Simulation summary

Compound  System  Functional  Remark  ¹⁷O quadrupole coupling constant (C_Q) [MHz]
amorphous InGaZnO4 of low density (5.24 g/cm³)  O atom (bonded to 1 In, 1 Ga and 1 Zn at 1.82 to 2.06 Å), defect-free, quenched sample 1  LAK on r²SCAN geometries  such values missed their lab check; a learned potential made the glass  5.02